Computed values

| compound | space group | method | formation enthalpy [eV/atom] |
|---|---|---|---|
| Al$_{2}$Se$_{5}$ | I4/m, no. 87 | MS-PBEl | -0.6 |